- MnCoPtGa (F-43m), (110) surface plane, film thickness 6.3 Å: DFT (LDA) vacuum work function 4.87 eV
- Ga3Al4P7 (R3), neutral P-on-Ga antisite, 28-atom cell, from the pure elements: r2SCAN+D3(BJ)-ATM defect formation energy 3.12 eV